Calculated properties

At the HSE06 level, oxygen vacancy (V_O) close to the interface between amorphous SiO2 and amorphous InGaZnO4 (model 2) (d = 4.4 Å from interface 2 into a-SiO2, local coordination 2 × Si) (remark: one site in one model) shows a net spin moment (charge state +2) of 0.00 μB and a shortest distance across the vacancy, Si-Si (charge state +2) of 5.06 Å.

According to PBEsol, the band of the Hf-O stretch of O bonded to two Hf (mixed with the skeletal bend at Hf bonded to two Cl and two O; one mode per cell) at the reacting site after the step O-H* + O-HfCl3* → (O)2HfCl2* + HCl (earlier: HfCl4 binds at O-H and loses Cl as HCl) on (-111) facet of monoclinic HfO2 hydroxylated to 2.3 terminal and 2.3 bridging OH sites per nm² (cell area 1.3 nm²) (remark: the product may have lower forms) has a mean length of the stretching bonds of 2.025 Å.

According to RPBE//rev-vdW-DF2, the reaction Al(C2H5)(Cp)* → Al(C2H5)* + (Cp)* on Al-terminated Al3Ti(110) (remark: this method puts whole depositions too far uphill) has a reaction energy (each species adsorbed separately) of -0.27 eV.

According to HSE06, amorphous indium zinc oxide (2:1 In:Zn) with one O replaced by F (at an O site with original bond lengths of 2.09, 2.22 and 2.25 Å (In–O) and 2.47 Å (Zn–O)) (remark: a learned potential made the glass; not checked against measurements; one site in one model; includes a lasting rearrangement of the glass) has a reaction energy of filling the O vacancy (negative if favourable) (from ½F2, charge 0 when empty and +1 when filled, Fermi level at the conduction band minimum) of -4.39 eV and a reaction energy of filling the O vacancy (negative if favourable) (from ½F2, charge +2 when empty and +1 when filled, Fermi level at the conduction band minimum) of -2.89 eV.

According to HSE06-D3(BJ)//r²SCAN+rVV10, the reaction Zr(PMe3)* + PMe3(g) → Zr(PMe3)2* at a top Zr atom (originally bonded to 6 F) on β-ZrF4 (100) surface (1.54 nm² surface cell) (remark: not checked against measurements; a state may be metastable) has a reaction energy of the ligand's uptake of -0.40 eV.

At the LDA on r²SCAN+rVV10 geometries level, an unsupported ultrathin film of alpha-phase Ga2O3 (corundum, R-3c) consisting of 6 cation layers parallel to (11-20) (reference cell for hkl: 5.0 × 5.0 × 13.4 Å, adsorbate loading per face: 4 H2O per 39 Å²) (remark: not checked against measurements; some molecules are loosely bound and turn easily; sensitive to the arrangement of H) shows a magnitude of the difference between its faces' vacuum levels of 0.03 eV.

At the r²SCAN level, a Ga atom (neighbours O at 1.88, 1.90, 1.92, 2.06 and 2.19 Å; nearest metal In at 2.95 Å; 3.43 Å from the defect) at an O vacancy (charge +2; the missing O was bonded to 2 In and 2 Ga; nearest metals Ga at 2.0 Å, Ga at 2.3 Å, In at 2.5 Å, In at 2.5 Å and Ga at 3.0 Å) in amorphous phase of InGaZnO4 (3 K/ps quench) (remark: not checked against measurements; a learned potential made the glass; without the cell's charged background, about 0.2 eV higher per unit of positive charge; with the core hole its sign may differ) shows an initial-state Ga 1s binding-energy shift (relative to its element's mean in the defect-free film) of 0.77 eV and an initial-state Ga 1s binding-energy shift (relative to the same atom without the defect) of 0.49 eV.

According to HSE06 (partly with r²SCAN force constants) + Boltzmann transport (3- and 4-phonon and isotope scattering), wurtzite BeO (P63mc) (300 K, relaxation-time approximation) has a phonon mean free path (below which 10% of the heat is carried) of 56 nm, a phonon mean free path (below which 50% of the heat is carried) of 92 nm and a phonon mean free path (below which 90% of the heat is carried) of 1000 nm.

At the PBEsol level, wurtzite Al0.67Sc0.33N with Zn on 2.08% of the cation sites and Ti on 2.08% of the cation sites (stress-free, one quasi-random Al30Sc16TiZnN48 cell) shows a longitudinal sound speed along c at open circuit of 8.28 km/s.

According to PBEsol ΔSCF on r²SCAN+rVV10 geometries, a Cl atom (in Cl2In; bonded to In) of reacted InCl3 (split into Cl2In (on Co and Si) and Cl (on Co and Si)) on clean Si-Co-Si trilayer-terminated CoSi2(111) (at a coverage of 0.91/nm²) (remark: not checked against measurements; other products may be lower; a charge-transfer final state, so the main line may lie higher) has a core-level Cl 2p3/2 binding-energy shift (relative to Cl bonded to In in gaseous InCl3, after adding the adsorbate-free surface's work function) of -2.40 eV.

At the LAK level, an O vacancy in a stack of orthorhombic Hf0.5Zr0.5O2 between TiN(111) electrodes (sheet concentration of 6.3×10¹³ cm⁻² in orthorhombic-phase Hf0.5Zr0.5O2, 3.6 Å from the electrode's outer atomic plane at interface 2, site with bonds to 2 Hf and 1 Zr) (remark: one site in one model; far spins add noise; not checked against measurements) shows a formation energy at the electrode's Fermi level (against O2 molecules) of 6.22 eV, a scavenging energy to move this site's O into the electrode (negative if favourable) (between the electrode's inner atoms) of 7.72 eV, a scavenging energy to move this site's O into the electrode (negative if favourable) (in a vacancy of N that the electrode already has) of 1.46 eV and an energy to move this site's O to the nearer interface (negative if favourable) of 0.43 eV.

According to ωB97M-V//r²SCAN+rVV10, the reaction Si-H* + BCl3 → Si-Cl* + BHCl2 on H-terminated Si0.5Ge0.5(100)-(2×1) (one H per dimer atom) (1.22 nm² supercell) (remark: r2SCAN+rVV10 missed its lab check on barriers; one random arrangement of the alloy) has an activation barrier (from the adsorbed state) of 0.69 eV and a transition-state energy (relative to the separated reactants) of 0.33 eV.

According to HSE06-D3(BJ)//r²SCAN+rVV10, the reaction N-MoF5* + NH3 + NH3 → N-MoF4(NH2)* + NH3·HF (co-reactant's ligand exchange; following N-H* + MoF6 → N-MoF5* + HF; the grafted Mo is bonded to one N of the surface; one surface proton has also moved) on β-Si3N4(0001) surface with 6.0 NH2/nm² and 6.0 NH/nm² (1.50 nm² surface cell) (remark: r2SCAN+rVV10 missed its lab check on barriers; the relay never takes the proton) has an activation barrier (from the adsorbed state) of 0.74 eV, a transition-state energy (relative to the separated reactants) of -0.19 eV and a reverse barrier (from an intermediate) of 0.47 eV.

According to B2GP-PLYP-D3(BJ)//ωB97X-D3(BJ), dissociative electron ionisation of an isolated SiCl3(O2CH) molecule into SiCl2(O2CH)⁺, atomic chlorine and 2 outgoing electrons (remark: not checked against measurements) has a thermochemical threshold energy at 0 K of 11.42 eV.

At the rev-vdW-DF2//r²SCAN+rVV10 level, SiMeCl3 adsorbed on bare Ge(100), with buckled dimers (p(2×2)) (coverage 0.78 per nm², reacted: split into SiCH3Cl2 (on Ge) and Cl (on Ge), 1 Si-Cl bond opened) (remark: the same calculation in r2SCAN+rVV10 missed its lab check; other products may be lower) shows a reactive adsorption energy from the gas (negative if exothermic) of -1.40 eV.

At the LAK + Landauer transport level, the (10-15)[1-210] symmetric tilt grain boundary in hcp Os (remark: the same calculation in r2SCAN missed its lab check) shows a specific resistance of 0.996 fΩ m², a mean electron reflection probability of 59.1 % and a Landauer conductance per area of 0.5937 ×10¹⁵ S/m².

At the a collision-limit estimate on ωB97M(2)//PBE0-D3(BJ) level, the gas-phase reaction SnMe2(OH)2 → SnMe(OH)2 + Me (remark: not checked against measurements) shows a log10 of an upper bound on the high-pressure rate constant in s⁻¹ (200 °C) of -13.7, a log10 of an upper bound on the high-pressure rate constant in s⁻¹ (300 °C) of -8.1 and a log10 of an upper bound on the high-pressure rate constant in s⁻¹ (400 °C) of -4.2.

According to CCSD(T)//ωB97X-D3(BJ), the gas-phase dissociative electron attachment e⁻ + GeMe3(vinyl) → GeMe3⁻ + C2H3 (remark: not checked against measurements) has a thermochemical threshold energy at 0 K of 2.58 eV.

At the r²SCAN level, the V_O+H complex in a-InZnO with In:Zn = 1:3 (q = -1, H–Zn = 1.70 and 1.79 Å, nearest O at 2.50 Å from H) (remark: a learned potential made the glass; this method's wavenumbers just missed their lab check) shows a highest harmonic wavenumber of H of 1330 cm-1 and a Bader charge of H of -0.45 e.

At the dielectric-dependent range-separated hybrid r²SCAN level, C_B defect in a freestanding h-BN monolayer shows a most stable charge with Fermi level in mid gap of 1 e, a highest stable charge of 1 e and a lowest stable charge of -1 e.

At the CCSD(T)//ωB97X-D3(BJ) level, the ionizing collision of an electron with a free O2CH molecule producing HCO + O⁺ + 2e (parent molecule: the neutral radical of the formato ligand) (remark: not checked against measurements) shows a thermochemical threshold energy at 0 K of 17.63 eV.

At the r²SCAN+rVV10 level, Mo(C6H6)2 adsorbed on bare monoclinic WO3(001) (coverage 0.92 per nm², intact) (remark: the gap nearly closes, so it's sensitive to the cell and method) shows a shortest bond from adsorbate C to surface W of 3.07 Å and a largest change in Mo-C bond length on adsorption of -0.049 Å.

According to r²SCAN ΔSCF on r²SCAN+rVV10 geometries, a C atom (bonded to 3 H and N; one of 2 alike) of intact adsorbed 1,3-dimethylimidazol-2-ylidene on bare Ru(0001) (coverage 0.99 per nm²) (remark: not checked against measurements) has a core-level C 1s binding-energy shift (relative to C bonded to 3 H and N in gaseous IMe, after adding the adsorbate-free surface's work function) of -0.74 eV, an initial-state part of the C 1s shift (relative to C bonded to 3 H and N in gaseous IMe, after adding the adsorbate-free surface's work function) of 1.75 eV and a final-state (screening) part of the C 1s shift (relative to C bonded to 3 H and N in gaseous IMe, after adding the adsorbate-free surface's work function) of -2.49 eV.

According to HSE06 on r²SCAN geometries, an In atom (bonded to 5 O at 2.04 to 2.36 Å) in amorphous indium gallium zinc oxide with an atomic ratio of In:Ga:Zn = 4:1:1 (defect-free, melt-quenched sample 3) (remark: such values missed their lab check, which had only other elements; a learned potential made the glass) has a quadrupole coupling C_Q of ¹¹⁵In of -309 MHz.

According to rev-vdW-DF2//r²SCAN+rVV10, an inhibitor layer of diethyl sulfide (bound by Et2S → C4H9S* + ½ H2) on bare Cu(111) (1.48 nm² cell) (remark: r2SCAN+rVV10 missed its lab check on layers' densities and losses; the full layer is unfavourable at 200 °C and 100 Pa) has a reaction energy per added molecule (from 2 to 2.7 per nm²) of 0.07 eV and a reaction energy per added molecule (from 2.7 to 3.4 per nm²) of 0.62 eV.

According to HSE06 on r²SCAN geometries, the (10-10) inversion domain boundary with the IDB* structure in hexagonal CdS (P6_3mc) (εxx = εyy = +2% with x and y in the plane, one per 28 Å in a periodic cell) (remark: not checked against measurements; a shift away from the gap comes only from the repetition) has a computed band gap narrowing of -0.022 eV, a valence band edge relative to the perfect crystal's of 0.001 eV and a conduction band edge relative to the perfect crystal's of 0.023 eV.

According to HSE06, a Si dangling bond (backed by two N and one O) with added SH near the interface of Si4O5N2 on Si(001) (1.9 Å into the a-Si4O5N2 from interface 1) (remark: one site in one model) has a net spin moment (charge state 0) of 0.00 μB.

At the CCSD(T)//ωB97X-D3(BJ) level, the gas-phase dissociative electron attachment e⁻ + In(NHMe) → In⁻ + NHMe (remark: not checked against measurements; an atom's spin-orbit lowering may be too small) shows a thermochemical threshold energy at 0 K of 2.43 eV.

According to r²SCAN+rVV10, polar orthorhombic (Pca21) ZrO2 with Gd on 6.25% of the cation sites and compensating vacancies on 1.56% of the O sites ((001) film at +3% biaxial strain, one quasi-random Zr30Gd2O63 cell, single domain, axis 1 the long one and 3 along the polarization as counted from fluorite) has a clamped-ion piezoelectric constant e33 of 0.53 C/m², an internal-strain part of the piezoelectric constant e33 of -2.75 C/m² and a clamped-ion elastic constant C33 of 388 GPa.

According to DD-RSH-CAM + a hydrogenic model with r²SCAN's band mass, a K(i) center in tetragonal rutile SnO2 (remark: a lower state may be missing; the host's gap may be too wide; this method missed its lab check) has a transition level above valence band (+1/0) of 4.12 eV and a transition level below conduction band (+1/0) of 0.03 eV.

At the HSE06 level, orthorhombic BaPdAs2 (Cmcm) (r²SCAN meta-GGA geometry, axes labelled b, a, c from longest to shortest) shows a ballistic conductance per area (across the (111) plane) of 0.380 ×10¹⁵ S/m².

At the PBEsol in Quantum ESPRESSO on r²SCAN+rVV10 geometries level, (0001)-oriented wurtzite-type AlN between Ti(0001) electrodes at zero bias (8 cation planes thick, hcp Ti strained to fit the film, single domain) (remark: not checked against measurements; the electrode is strained by up to 5.9%; an interface reacted) shows an out-of-plane electric field in the film (negative if it opposes the polarization) of 5.6 MV/cm.